Calculated properties

RPA@r²SCAN gives LiYC in F-43m, no. 216 a formation energy of -0.29 eV/atom.

optB88-vdW gives LaBiIn2O6 in Imm2, no. 44 a formation energy of -2.13 eV/atom.

r²SCAN gives WTaPd4 in P4/mmm, no. 123 a formation energy of -0.18 eV/atom.

r²SCAN predicts that B3As2N in Cmc21, no. 36 has a formation energy of -0.15 eV/atom.

AM05 gives La2PtAu in R-3m, no. 166 a formation energy of -0.85 eV/atom.

PBEsol gives ilmenite-type ZnTiO3 in R-3, no. 148 a formation energy of -2.46 eV/atom. As measured, it has a formation enthalpy of -309.1 kcal/mol (298 K).

HSE06 predicts that ZrVC in P21/m has a formation energy of -0.53 eV/atom.

HSE06 gives TiWTaC3 in Imm2, no. 44 (remark: doubtful: it includes the strain energy of another functional's geometry) a formation energy of -0.58 eV/atom.

r²SCAN+rVV10 gives Sr2OsRuFe2Si4 in C222, no. 21 (remark: not the ground state) a formation energy of -0.45 eV/atom.

optB86b-vdW gives In5P2AsSb2 in R3m, no. 160 (remark: doubtful: it includes the strain energy of another functional's geometry) a formation energy of -0.09 eV/atom.

AM05 predicts that PdAl4Si in P4/mmm, no. 123 has a formation energy of -0.28 eV/atom.

r²SCAN gives K4NaLi3S2Se2 in Fmm2, no. 42 a formation energy of -1.38 eV/atom.